reaction N2H4* → 2 NH2* on Ru(0001) precovered with 1.9 (EtCp) per nm², surface cell area 1.59 nm² by rev-vdW-DF2 (remark: this method missed its lab check on clean surfaces' barriers; any barrier to entering the layer is left out) -> saddle-point energy with respect to the gaseous reactant -0.85 eV